First-principles data

Compound & Symmetry & Case & Theory & Remark & Result \\
\hline
cubic double perovskite Sr$_{2}$ZnMoO$_{6}$ & - & uniaxially strained by +2% along [001], zero transverse strain & DFT-LDA & - & E(ε) − E(0) 3.282 meV per atom; stress along the uniaxial loading direction (positive for tension) 4.541 GPa \\
In$_{2}$GaAlO$_{6}$ & Cm & (001) biaxial strain, ε = -1% & SevenNet-l3i5+D3(BJ) (machine-learned potential) & - & E(ε) − E(0) 1.796 meV per atom; half-trace of the in-plane stress tensor (compression negative) -2.435 GPa \\
ScAl$_{3}$N$_{4}$ & Pm$\bar{3}$m & uniaxial [110] strain of +3% & PET-MAD-S 1.6 (machine-learned potential) & - & E(ε) − E(0) 11.80 meV per atom; stress along the uniaxial loading direction (positive for tension) 13.44 GPa \\
TaWMo$_{2}$ & P2/m & (001) biaxial strain, ε = +1% & EAM (force field) & - & E(ε) − E(0) 4.446 meV per atom; half-trace of the in-plane stress tensor (compression negative) 4.331 GPa \\
Ta$_{4}$Nb$_{2}$N$_{3}$ & Cm & (001) biaxial strain, ε = -1% & PET-OMat-S (machine-learned potential) & - & E(ε) − E(0) 3.312 meV per atom; half-trace of the in-plane stress tensor (compression negative) -3.944 GPa \\
Pt$_{3}$PdSi$_{4}$ & Pm & -2.4% (001) biaxial strain, out-of-plane dimension fixed & PET-OMat-S (machine-learned potential) & - & E(ε) − E(0) 22.14 meV per atom; half-trace of the in-plane stress tensor (compression negative) -10.17 GPa \\
tetragonal PbTiO3 & P4mm & +1.6% biaxial strain in the (001) plane & DFT-LDA & - & E(ε) − E(0) 5.420 meV per atom; half-trace of the in-plane stress tensor (compression negative) 4.677 GPa \\
orthorhombic RuMoSr2Ba2O8 & Amm2 & (001)-plane biaxial strain: +2%, cell clamped out of plane & SevenNet-l3i5 (machine-learned potential) & - & E(ε) − E(0) 10.14 meV per atom; half-trace of the in-plane stress tensor (compression negative) 4.980 GPa \\
Y$_{2}$Sc$_{3}$Al$_{2}$N$_{7}$ & R3m & (0001) biaxial strain, ε = -0.5% & GGA-PBEsol & - & E(ε) − E(0) 0.887 meV per atom; half-trace of the in-plane stress tensor (compression negative) -2.352 GPa \\
CdMg3Sn2O8 & Imm2 & +2.25% shear strain between [010] and [100] & PET-OMat-S (machine-learned potential) & - & E(ε) − E(0) 0.771 meV per atom; shearing stress (τ) 0.852 GPa \\
InAl2P3 & Pmm2 & +3% uniaxial strain along [010], other dimensions held & MACE-MPA-0 (machine-learned potential) & - & E(ε) − E(0) 9.380 meV per atom; stress along the uniaxial loading direction (positive for tension) 4.352 GPa \\
Cu$_{2}$GaAlO$_{4}$ & P$\bar{3}$m1 & (0001) biaxial strain, ε = +3% & GGA-PBEsol & - & E(ε) − E(0) 16.03 meV per atom; half-trace of the in-plane stress tensor (compression negative) 8.274 GPa \\
Co5Ag6Cu & P3m1 & -1.2% biaxial strain in the (10-10) plane & EAM (force field) & - & E(ε) − E(0) 2.619 meV per atom; half-trace of the in-plane stress tensor (compression negative) -2.464 GPa \\
MgCdSiGeO6 & R3 & +0.75% biaxial strain in the (0001) plane & revPBE & doubtful: it includes the strain energy of another functional's geometry & E(ε) − E(0) -1.004 meV per atom \\
half-Heusler titanium cobalt antimonide & - & (111) biaxial strain, ε = -3% & PET-OMAD-S (machine-learned potential) & - & E(ε) − E(0) 23.36 meV per atom; half-trace of the in-plane stress tensor (compression negative) -7.877 GPa \\
Pb3SnS4 & P4/mmm & +0.8% biaxial strain in the (110) plane & optB88-vdW & - & E(ε) − E(0) 1.331 meV per atom; half-trace of the in-plane stress tensor (compression negative) 1.115 GPa \\
Sn$_{2}$CSiO$_{8}$ & C2 & (100) biaxial strain, ε = +2% & PET-OMat-S (machine-learned potential) & - & E(ε) − E(0) 1.493 meV per atom; half-trace of the in-plane stress tensor (compression negative) 0.844 GPa \\
WC-type tungsten mononitride & - & uniaxially strained by +1.5% along [11$\bar{2}$0], zero transverse strain & MACE-MPA-0 (machine-learned potential) & - & E(ε) − E(0) 5.174 meV per atom; stress along the uniaxial loading direction (positive for tension) 10.83 GPa \\
K$_{4}$OI$_{2}$ & I4/mmm & (100) biaxial strain, ε = +1% & GGA-PBE & - & E(ε) − E(0) 0.555 meV per atom; half-trace of the in-plane stress tensor (compression negative) 0.284 GPa \\
Tl$_{2}$SiF$_{6}$ (thallium(I) hexafluorosilicate) & Fm$\bar{3}$m & (111) biaxial strain, ε = -3% & PET-OMAD-S (machine-learned potential) & - & E(ε) − E(0) 2.843 meV per atom; half-trace of the in-plane stress tensor (compression negative) -0.936 GPa \\
ZnHgS2 & P-4m2 & +1.5% uniaxial strain along [100], other dimensions held & SevenNet-0 (machine-learned potential) & - & E(ε) − E(0) 1.401 meV per atom; stress along the uniaxial loading direction (positive for tension) 1.251 GPa \\
HfWTi2O8 & Cmmm & -1% uniaxial strain along [100] & GGA-PBEsol & doubtful & E(ε) − E(0) 1.615 meV per atom; stress along the uniaxial loading direction (positive for tension) -4.712 GPa \\
VMo$_{2}$N$_{3}$ & P$\bar{6}$m2 & +2.4% (11$\bar{2}$0) biaxial strain, out-of-plane dimension fixed & PET-OMat-S (machine-learned potential) & - & E(ε) − E(0) 28.84 meV per atom; half-trace of the in-plane stress tensor (compression negative) 18.92 GPa \\
ScNi2 & Fd-3m & +0.5% biaxial strain in the (001) plane & PET-OMAD-S (machine-learned potential) & - & E(ε) − E(0) 0.436 meV per atom; half-trace of the in-plane stress tensor (compression negative) 1.047 GPa \\